DFT results

O solute at the Σ5(310)[001] STGB in fcc Cu, one solute atom per 0.81 nm² / DFT (r2SCAN) (remark: this method missed its lab check) / segregation energy from an interstitial site in bulk Cu (negative if bound) (most stable site): -1.06 eV